{"compound": "clean TiN (100) facet", "system": "reaction [C6H6N]* + Mo(MeCp)(CO)2(NO) → [C6H6N]Mo(MeCp)(CO)(NO)* + CO (Mo(MeCp)(CO)2(NO) = dicarbonyl(methylcyclopentadienyl)(nitrosyl)molybdenum) at a full inhibitor layer of aniline (bound by aniline → C6H6N* + ½ H2; 4.5 per nm²), A = 1.78 nm², P = 10 Pa", "method": "transition-state theory on optB88-vdW//r2SCAN+rVV10", "remark": "not checked against measurements; from a constrained structure, not a true saddle; its electronic state is in doubt; with estimated vibrations", "log10 of the rate constant of the reaction from the adsorbed state in s⁻¹ (250 °C)": -30.0}
{"compound": "amorphous HfO2 with 6.7 OH/nm²", "system": "reaction [C6H6N]* + InMe3 → Me* + [C6H6N]InMe2 (InMe3 = trimethylindium) at a full inhibitor layer of aniline (bound by aniline + OH* → C6H6N* + H2O; 4.2 per nm²), A = 1.19 nm², P = 10 Pa", "method": "transition-state theory on ωB97M-V//r2SCAN+rVV10", "remark": "not checked against measurements; one patch of a glass that a learned potential made; with estimated vibrations", "log10 of the net rate per site in s⁻¹, ignoring competing reactions (150 °C)": -16.1, "log10 of the net rate per site in s⁻¹, ignoring competing reactions (250 °C)": -13.6, "log10 of the net rate per site in s⁻¹, ignoring competing reactions (350 °C)": -11.9}
{"compound": "amorphous SiO2 with 4.1 OH/nm²", "system": "reaction O-[C3H9Si]* + GaMe3 → O-GaMe2* + [C3H9Si]Me (GaMe3 = trimethylgallium) at a full inhibitor layer of (dimethylamino)trimethylsilane (bound by SiMe3(NMe2) + H* → SiC3H9* + C2H7N; 2.8 per nm²), less one molecule per cell,, A = 1.45 nm², P = 10 Pa", "method": "transition-state theory on optB88-vdW//r2SCAN+rVV10", "remark": "not checked against measurements; one patch of a glass that a learned potential made; the slab has a lower form; with estimated vibrations", "log10 of the rate constant of the reaction from the adsorbed state in s⁻¹ (250 °C)": -8.7}
{"compound": "W(110) (clean surface)", "system": "reaction Y(MeCp)3 → C18H20Y* + H* (by C-H scission; Y(MeCp)3 = tris(methylcyclopentadienyl)yttrium) at a full inhibitor layer of aniline (bound by aniline → C6H6N* + ½ H2; 2.7 per nm²), less one molecule per cell,, lateral cell area: 1.48 nm²", "method": "r2SCAN+rVV10", "remark": "not checked against measurements", "reaction energy (from the separated reactants to the adsorbed products) [eV]": -1.95}